Calculated properties

compound	symmetry	system	theory	result
PdPt2NiGe2	P3m1	at 4.5 GPa	WC	density of states within about 0.2 eV of the Fermi level 0.381 states/eV per atom
CoPtAgCu	Pmm2	constrained to the CoNiAgCu lattice	r2SCAN	density of states within about 0.2 eV of the Fermi level 0.487 states/eV per atom; mean Fermi velocity 5.050 10⁵ m/s; spin polarisation near the Fermi level -36.75 %; shear modulus (Hill average) 71.45 GPa; Young's modulus (Hill average) 197.6 GPa; largest spin moment on one atom 2.030 μB
1T-tantalum disulfide	P-3m1	under uniaxial strain of -1.5% in the [11-20] direction	r2SCAN+D3(BJ)	density of states within about 0.2 eV of the Fermi level 0.486 states/eV per atom; mean Fermi velocity 5.449 10⁵ m/s; energy relative to the unstrained cell 2.332 meV/atom; uniaxial stress, positive in tension -2.577 GPa
CoNi3Sn2	P-3m1	-1.2% biaxial strain in the (0001) plane	r2SCAN	density of states within about 0.2 eV of the Fermi level 0.643 states/eV per atom; energy relative to the unstrained cell 5.061 meV/atom; mean in-plane stress, positive in tension -5.166 GPa
Sc5PdSn4	P4/mmm	-	r2SCAN	density of states within about 0.2 eV of the Fermi level 0.870 states/eV per atom
RaCr2Bi2	I4/mmm	under biaxial strain of -1% in the (110) plane	HSE06	density of states within about 0.2 eV of the Fermi level 0.325 states/eV per atom; largest spin moment on one atom 3.945 μB
Ti5Mo	P-3m1	-	LDA	density of states within about 0.2 eV of the Fermi level 1.702 states/eV per atom
Li5AgCu	Imm2	-	r2SCAN	density of states within about 0.2 eV of the Fermi level 0.337 states/eV per atom